Q: What does r²SCAN give for a Ga atom (bonded to 4 O; 2.60 Å from the defect) at interstitial H (charge -1; as H on metal; nearest metals Ga at 1.5 Å, Ga at 2.5 Å, Ga at 2.6 Å, Zn at 3.2 Å and Ga at 3.4 Å) in reduced-density amorphous InGaZnO4 (ρ = 5.53 g cm⁻³) (remark: such values missed their lab check; a learned potential made the glass; usually not the lowest form at this charge; includes a lasting rearrangement of the glass)?
A: The ⁷¹Ga quadrupolar coupling constant C_Q is -9.7 MHz and the quadrupolar asymmetry parameter η_Q is 0.41.